DFT results

r²SCAN0 run on Cu2 In2 S3 Se2 Zn1 in Cm (remark: doubtful: it includes the strain energy of another functional's geometry) finished: E_mix (ref. Cu2ZnIn2Se5 and Cu2ZnIn2S5, both Cm) = 7.407 meV/atom